Si-site Ni (Ni_{Si}) in cubic strontium disilicide (1 out of 16) was studied in GGA-PBE (remark: doubtful: it includes the strain energy of another functional's geometry), where its energy of substitution equals -0.4 eV.
P-site Se (Se_{P}) (next to 4 In) in Al3In3P2Sb4 in P3m1 (1 out of 6) was studied in PET-OMat-S (machine-learned potential), where its energy of substitution equals -0.4 eV.
Te substituting for P in MoP in P3m1 (1 in 18) was studied in LDA (remark: doubtful: it includes the strain energy of another functional's geometry), where its energy of substitution equals 3.5 eV.
Within PET-OMat-S (machine-learned potential), Ga substituting for Al (next to 8 Al, 1 Nb and 3 Ti) in TiNbAl6 in C2/m (1 in 18) is found to have an energy of substitution of 0.1 eV.